Al<sub>5</sub>BaCuNi in Imm2, no. 44 by r2SCAN → mean Bader charge (Ba) 1.13 e, mean Bader charge (Ni) -3.30 e, mean Bader charge (Cu) -2.73 e, mean Bader charge (Al) 0.98 e
Au<sub>2</sub>Sn<sub>3</sub>Sr in C2/m, no. 12 by r2SCAN → mean Bader charge (Sr) 1.42 e, mean Bader charge (Au) -1.04 e, mean Bader charge (Sn) 0.22 e
Ca3SbO6 in C2/m by r2SCAN → mean Bader charge (Ca) 1.60 e, mean Bader charge (Sb) 3.06 e, mean Bader charge (O) -1.31 e
Ca<sub>2</sub>Sr in Pmmn, no. 59 by r2SCAN → mean Bader charge (Sr) 0.60 e, mean Bader charge (Ca) -0.26 e
CdLi<sub>4</sub>Pd in Cmcm, no. 63 by r2SCAN → mean Bader charge (Li) 0.84 e, mean Bader charge (Pd) -2.04 e, mean Bader charge (Cd) -1.33 e
Ir<sub>4</sub>ScZr<sub>3</sub> in Pmmm, no. 47 by r2SCAN → mean Bader charge (Sc) 1.61 e, mean Bader charge (Zr) 1.71 e, mean Bader charge (Ir) -1.69 e
LaFe2GeN in Cmcm by r2SCAN → mean Bader charge (La) 1.68 e, mean Bader charge (Fe) 0.44 e, mean Bader charge (Ge) -0.95 e, mean Bader charge (N) -1.60 e
YTaN2 in R-3m by r2SCAN → mean Bader charge (Y) 1.76 e, mean Bader charge (Ta) 2.07 e, mean Bader charge (N) -1.92 e